Calculated properties

Within r²SCAN+rVV10, the reaction O-H* + SiMe2(NMe2)2 → O-SiMe(NMe2)2* + CH4 (first ligand exchange) on α-cristobalite SiO2(101) with 4.9 single silanols per nm² (1.63 nm² cell) is found to have a Si-O bond length of the newly formed bond in the product of 1.65 Å.
Within r²SCAN+rVV10, the etch step (*Ge)2(*GeH)Si(OH) + H2O(g) → (*Ge)(*GeH)Si(OH)2 + *GeH (H2O breaking the Si-Ge back bond) on Si0.5Ge0.5(100)-(2×1), with one H on each dimer atom (at the Si that starts bonded to O at 1.66, Ge at 2.39, Ge at 2.39 and Ge at 2.46 Å, whose 2.39 Å bond breaks, 1.22 nm² cell) (remark: one random arrangement of the alloy) is found to have a length of the newly formed Si–O bond in the product of 1.65 Å and a length of the newly formed Ge–H bond in the product of 1.54 Å.
The etch step (*Si)(*SiF)2SiF + H2O(g) → (*Si)(*SiF)SiF(OH) + *SiHF (H2O breaking the Si-Si chain bond) on Si(110), with one F on each top Si atom (1.25 nm² cell) was studied in r²SCAN+rVV10, where its length of the newly formed Si–O bond in the product equals 1.65 Å and its length of the newly formed Si–H bond in the product equals 1.51 Å.
Within r²SCAN+rVV10, the reaction SiHCl3 → SiHCl2* + Cl* on amorphous Al₂O₃ with 7.2 OH per 100 Å² of surface (A = 1.11 nm² per cell) (remark: a product has no bond to the surface, and might desorb; one patch of a glass that a learned potential made; other bonds change too; the slab has a lower form) is found to have a length of the new Si-O bond in the product of 1.59 Å and a length of the new Cl-Al bond in the product of 2.67 Å.
The etch step (*N)2SiF2 + HCOOH(g) → (*N)SiF2(OCHO) + *NH (HCOOH breaking the Si-N back bond; once the site has reacted with 1 HF; the site also has a dative bond to *NH2) on NH₂/NH-terminated β-Si₃N₄(0001) (6.0 NH₂/nm², 6.0 NH/nm²) (simulation cell of 1.50 nm²) was studied in r²SCAN+rVV10 (remark: other bonds change too), where its length of the newly formed Si–O bond in the product equals 1.66 Å and its length of the newly formed N–H bond in the product equals 1.01 Å.